Simulation summary

With r2SCAN+rVV10, we obtain for CO adsorbed on hydroxylated monoclinic ZrO2(001) with 7.5 × 10¹⁴ bridging OH per cm² (molecularly adsorbed at 0.93 per nm²) a shortest bond from adsorbate C to surface Zr of 2.58 Å and a largest change in C-O bond length on adsorption of -0.002 Å. With r2SCAN+rVV10, we obtain for the band of the rock of CH2 bonded to C and N (mixed with the rock of CH3 bonded to C; one mode per cell) at the reacting site after the step (O)2Hf(NEtMe)2* + H2O → (O)2Hf(NEtMe)(OH)* + HNEtMe (earlier: Hf(NEtMe)4 binds at O-H and loses NEtMe as HNEtMe, then the grafted group loses NEtMe as HNEtMe to another O-H) on SiO2 (amorphous, surface OH: 4.1 nm⁻²) (in-plane cell area of 1.5 nm²) (remark: not checked against measurements; one small patch, and a learned potential made the glass; the product may have lower forms) an infrared intensity (per cell, field normal to the surface) of 0.0 km/mol.